DFT results

With r2SCAN+rVV10, we obtain for RhGeAs [Pmn2₁, no. 31] a density of 8.28 g/cm³, a cohesive energy of 4.76 eV/atom and a states at Fermi level of 0.22 per eV per atom.
Calculations on CaGa [Cmcm] with DFT (r2SCAN) yield a density of 3.54 g/cm³, an energy above competing phases of -4 meV/atom, a cohesive energy of 3.00 eV/atom and a states at Fermi level of 0.44 per eV per atom.
Calculations on Cs₂HgNiCl₆ [Fm-3m, no. 225] with r2SCAN+rVV10 yield a density of 4.68 g/cm³, an energy above competing phases of 33 meV/atom and a cohesive energy of 3.07 eV/atom.
Calculations on Mg₄(CN₂)N₂ [P2/m, no. 10] with DFT (r2SCAN) yield a density of 2.09 g/cm³ and a cohesive energy of 4.39 eV/atom.
With r2SCAN+U+rVV10, we obtain for BiMnF8 [Imm2] a density of 5.13 g/cm³ and an energy above competing phases of 94 meV/atom.
With r2SCAN+rVV10, we obtain for ordered NaSn₀.₅Ge₀.₅Se₂ [P2/m, no. 10] a density of 4.90 g/cm³, an energy above competing phases of 76 meV/atom, a cohesive energy of 3.30 eV/atom and a states at Fermi level of 0.35 per eV per atom.
Calculations on SrCuTeF [P4/nmm] with DFT (r2SCAN) yield a density of 5.98 g/cm³, an energy above competing phases of 6 meV/atom and a cohesive energy of 4.33 eV/atom.
With DFT (r2SCAN), we obtain for CrAsO4 [I41md] a density of 5.52 g/cm³ and a cohesive energy of 4.72 eV/atom.
With DFT (r2SCAN), we obtain for K₃Cu₄Fe₂S₆ [C2/m, no. 12] a density of 3.84 g/cm³, an energy above competing phases of -4 meV/atom and a cohesive energy of 3.84 eV/atom.
Calculations on Sr₂TiVO₆ [P4/mmm, no. 123] with r2SCAN+U yield a density of 5.26 g/cm³, an energy above competing phases of 9 meV/atom and a states at Fermi level of 0.10 per eV per atom.
Calculations on MnV(BO₃)₂ [P-1, no. 2] with r2SCAN+U yield a density of 3.97 g/cm³.
As measured, BiMnO3 (perovskite) has a density of 8.43 g/cm³ (from unit-cell volume). With r2SCAN+U, we obtain for orthorhombic bismuth manganite a density of 8.56 g/cm³.
With DFT (r2SCAN), we obtain for LuBiTa₂O₈ [I-4, no. 82] a density of 9.59 g/cm³, an energy above competing phases of 50 meV/atom and a cohesive energy of 6.70 eV/atom.
Calculations on Ag₃AsSe₃ [R3c, no. 161] with r2SCAN+rVV10 yield a density of 6.57 g/cm³, an energy above competing phases of 19 meV/atom and a cohesive energy of 3.07 eV/atom.
Calculations on NaNi₂AlO₆ [C2/m, no. 12] with r2SCAN+rVV10 yield a density of 4.40 g/cm³, an energy above competing phases of 53 meV/atom and a cohesive energy of 4.88 eV/atom.
Calculations on Sr₂CoMoO₆ [P2₁/c, no. 14] with r2SCAN+U yield a density of 5.71 g/cm³ and an energy above competing phases of -27 meV/atom.
With DFT (r2SCAN), we obtain for Br-sodalite Na₄Al₃Si₃O₁₂Br a density of 2.47 g/cm³, an energy above competing phases of -23 meV/atom and a cohesive energy of 5.70 eV/atom.
Calculations on SrMn2Si2 [I4/mmm] with DFT (PBE) yield a density of 4.73 g/cm³, an energy above competing phases of 82 meV/atom, a cohesive energy of 4.03 eV/atom and a states at Fermi level of 0.45 per eV per atom.
With r2SCAN+D4, we obtain for (AsBr3)2(As4O4Se2) [C2] a density of 3.57 g/cm³ and an energy above competing phases of 88 meV/atom.
Calculations on K2PdTeO5 [Imma] with DFT (r2SCAN) yield a density of 5.00 g/cm³, an energy above competing phases of 44 meV/atom and a cohesive energy of 3.77 eV/atom.
With r2SCAN+U+rVV10, we obtain for Mn₆Ge₁₁O₂₈ [P-1, no. 2] a density of 5.41 g/cm³ and an energy above competing phases of 41 meV/atom.
Calculations on Mn₃Fe₂SiO₈ [P3m1, no. 156] with r2SCAN+U yield a density of 4.52 g/cm³.
Calculations on vanadium ditelluride (VTe₂) [C2/m, no. 12] with DFT (r2SCAN) yield a density of 6.11 g/cm³, an energy above competing phases of 95 meV/atom, a cohesive energy of 3.52 eV/atom and a states at Fermi level of 0.37 per eV per atom.
With DFT (PBE), we obtain for Li₂Ni₆B [Fm-3m, no. 225] a density of 6.41 g/cm³, an energy above competing phases of 38 meV/atom, a cohesive energy of 4.33 eV/atom and a states at Fermi level of 1.00 per eV per atom.
Experimentally, TlTmTe2 (R-3m) has a density of 7.58 g/cm³ (α-NaFeO2 type, X-ray density). Calculations on TlTmTe₂ [R-3m, no. 166] with r2SCAN+rVV10 yield a density of 7.86 g/cm³ and an energy above competing phases of -50 meV/atom.
Experiment gives NaV2O5 (α', Pmn21) a density of 3.47 g/cm³ (X-ray density from lattice constants). Calculations on NaV₂O₅ [Cmcm, no. 63] with r2SCAN+U yield a density of 3.04 g/cm³ and an energy above competing phases of 40 meV/atom.
In the lab, TlAgSe (TiNiSi type, Pnma) shows a density of 8.93 g/cm³ (X-ray diffraction). With r2SCAN+rVV10, we obtain for TlAgSe [P6₃/mmc, no. 194] a density of 8.47 g/cm³, a cohesive energy of 3.03 eV/atom and a states at Fermi level of 0.004 per eV per atom.
When La3B2N4 (Immm) is measured, the density is 6.42 g/cm³ (orthorhombic, calculated from X-ray cell, X-ray diffraction). With DFT (r2SCAN), we obtain for La₃B₂N₄ [Immm, no. 71] a density of 6.40 g/cm³, an energy above competing phases of -18 meV/atom, a cohesive energy of 6.33 eV/atom and a states at Fermi level of 0.12 per eV per atom.
Calculations on Na₂RhCdIn [R3m, no. 160] with r2SCAN+rVV10 yield a density of 6.19 g/cm³, an energy above competing phases of 129 meV/atom, a cohesive energy of 2.53 eV/atom and a states at Fermi level of 0.41 per eV per atom.
Calculations on Li₄NiN₂ [Cm, no. 8] with DFT (r2SCAN) yield a density of 2.38 g/cm³, an energy above competing phases of 6 meV/atom and a cohesive energy of 3.34 eV/atom.
With DFT (r2SCAN), we obtain for YbBeGe [P4/nmm] a density of 7.96 g/cm³, an energy above competing phases of 82 meV/atom, a cohesive energy of 3.74 eV/atom and a states at Fermi level of 0.40 per eV per atom.
With vdW-DF3-opt2, we obtain for Sr₄ScSbS₄ [I4/m, no. 87] a density of 4.01 g/cm³ and an energy above competing phases of 114 meV/atom.